DFT results

InGaZnO$_{4}$ in P2/m, Mg-H pair (Mg$_{Zn}$–H$_{i}$), row-ordered Ga/Zn, charge state +1, C1 symmetry | RPBE at r²SCAN's lattice | hydrogen–oxygen bond distance in the defect center: 0.978 Å | d(H···O) from the defect H to the closest acceptor it faces: 2.066 Å
monoclinic Ga$_{2}$O$_{3}$, C-H pair (C$_{O}$–H$_{i}$), q = +1, 3-coordinate O site, point group C1 | r²SCAN | d(H–O) at the defect (80-atom host supercell, 1 k-point): 1.043 Å | H···O distance from the defect's H to the nearest acceptor it faces (80-site supercell, single k-point): 1.449 Å | d(C–O) at the defect (80-atom host supercell, 1 k-point): 1.615 Å | total spin magnetic moment: 0 Bohr magnetons
monoclinic HfO$_{2}$ in P2$_{1}$/c, F-H pair (F$_{i}$–H$_{i}$), charge state +1, C1 symmetry | HSE06 at r²SCAN's lattice | hydrogen–oxygen bond distance in the defect center: 0.969 Å | d(H···O) from the defect H to the closest acceptor it faces: 1.829 Å | smallest bond length r(F–O) at the defect centre: 2.112 Å
alpha-quartz SiO$_{2}$, B-H pair (B$_{Si}$–H$_{i}$), charge state 0, C1 symmetry | r²SCAN | hydrogen–oxygen bond distance in the defect center: 0.967 Å | d(H···O) from the defect H to the closest acceptor it faces: 2.249 Å | mean B–O distance (defect B to 3 O neighbours): 1.372 Å | total spin magnetic moment: 0 Bohr magnetons